{"compound": "La2Pd3Ga4Ge", "space_group": "P-4m2", "method": "r2SCAN", "free-carrier plasma energy without interband screening [eV]": 4.07, "lowest bare plasma energy over all polarisations [eV]": 2.46, "ħω of the lowest plasmon [eV]": 12.96, "plasmonic quality factor −ε_1/ε_2 at 633 nm": 0.37, "fraction of incident sunlight absorbed by an opaque specimen [%]": 38, "visible light transmission (VLT) through a 10 nm film [%]": 28}
{"compound": "Ca3LaGa2", "space_group": "#26", "method": "r2SCAN", "free-carrier plasma energy without interband screening [eV]": 1.69, "lowest bare plasma energy over all polarisations [eV]": 1.51, "ħω of the lowest plasmon [eV]": 11.11, "plasmonic quality factor −ε_1/ε_2 at 633 nm": 0.33, "fraction of incident sunlight absorbed by an opaque specimen [%]": 45, "visible light transmission (VLT) through a 10 nm film [%]": 32}
{"compound": "CaAg5Ga2", "space_group": "#71", "method": "r2SCAN", "free-carrier plasma energy without interband screening [eV]": 5.61, "lowest bare plasma energy over all polarisations [eV]": 5.25, "ħω of the lowest plasmon [eV]": 7.91, "plasmonic quality factor −ε_1/ε_2 at 633 nm": 1.4, "fraction of incident sunlight absorbed by an opaque specimen [%]": 26, "visible light transmission (VLT) through a 10 nm film [%]": 38}
{"compound": "Sc4BBr3Cl2", "space_group": "#12", "method": "r2SCAN", "free-carrier plasma energy without interband screening [eV]": 1.99, "lowest bare plasma energy over all polarisations [eV]": 0.62, "ħω of the lowest plasmon [eV]": 1.21, "extent of the optically clear region above the plasmon energy [eV]": 0.04, "fraction of incident sunlight absorbed by an opaque specimen [%]": 73, "visible light transmission (VLT) through a 10 nm film [%]": 60}
{"compound": "Nb6Ru2Al", "space_group": "#12", "method": "r2SCAN", "free-carrier plasma energy without interband screening [eV]": 4.19, "lowest bare plasma energy over all polarisations [eV]": 3.37, "ħω of the lowest plasmon [eV]": 14.59, "plasmonic quality factor −ε_1/ε_2 at 633 nm": 0.11, "fraction of incident sunlight absorbed by an opaque specimen [%]": 35, "visible light transmission (VLT) through a 10 nm film [%]": 14}
{"compound": "Sc4Pt3", "space_group": "#148", "method": "r2SCAN", "free-carrier plasma energy without interband screening [eV]": 2.40, "lowest bare plasma energy over all polarisations [eV]": 2.34, "ħω of the lowest plasmon [eV]": 11.72, "plasmonic quality factor −ε_1/ε_2 at 633 nm": 0.42, "fraction of incident sunlight absorbed by an opaque specimen [%]": 42, "visible light transmission (VLT) through a 10 nm film [%]": 39}
{"compound": "WCr3", "space_group": "#225", "method": "r2SCAN", "free-carrier plasma energy without interband screening [eV]": 3.28, "ħω of the lowest plasmon [eV]": 10.90, "fraction of incident sunlight absorbed by an opaque specimen [%]": 44, "visible light transmission (VLT) through a 10 nm film [%]": 11, "absorptive part ε_2 of the interband dielectric function averaged from 800 to 2500 nm": 17}
{"compound": "Ca2NiCuP2", "space_group": "P-6m2", "method": "r2SCAN", "free-carrier plasma energy without interband screening [eV]": 3.76, "lowest bare plasma energy over all polarisations [eV]": 0.50, "ħω of the lowest plasmon [eV]": 15.35, "fraction of incident sunlight absorbed by an opaque specimen [%]": 57, "visible light transmission (VLT) through a 10 nm film [%]": 45, "width of the hyperbolic region [eV]": 0.29}
{"compound": "Ti4AlSn", "space_group": "#12", "method": "r2SCAN", "free-carrier plasma energy without interband screening [eV]": 3.44, "lowest bare plasma energy over all polarisations [eV]": 1.90, "ħω of the lowest plasmon [eV]": 16.53, "fraction of incident sunlight absorbed by an opaque specimen [%]": 44, "visible light transmission (VLT) through a 10 nm film [%]": 22, "width of the hyperbolic region [eV]": 0.00}
{"compound": "Y2Ni2Ga", "space_group": "C2/c", "method": "r2SCAN", "free-carrier plasma energy without interband screening [eV]": 2.87, "lowest bare plasma energy over all polarisations [eV]": 2.51, "ħω of the lowest plasmon [eV]": 13.93, "plasmonic quality factor −ε_1/ε_2 at 633 nm": 0.21, "fraction of incident sunlight absorbed by an opaque specimen [%]": 40, "visible light transmission (VLT) through a 10 nm film [%]": 27}
{"compound": "ordered Mo2Sn0.5Ge0.5C", "space_group": "#187", "method": "r2SCAN", "free-carrier plasma energy without interband screening [eV]": 4.52, "lowest bare plasma energy over all polarisations [eV]": 3.31, "ħω of the lowest plasmon [eV]": 21.89, "plasmonic quality factor −ε_1/ε_2 at 633 nm": 0.33, "fraction of incident sunlight absorbed by an opaque specimen [%]": 39, "visible light transmission (VLT) through a 10 nm film [%]": 26}
{"compound": "La2PdAu2", "space_group": "#12", "method": "r2SCAN", "free-carrier plasma energy without interband screening [eV]": 3.13, "lowest bare plasma energy over all polarisations [eV]": 2.48, "ħω of the lowest plasmon [eV]": 11.44, "plasmonic quality factor −ε_1/ε_2 at 633 nm": 0.41, "fraction of incident sunlight absorbed by an opaque specimen [%]": 42, "visible light transmission (VLT) through a 10 nm film [%]": 42}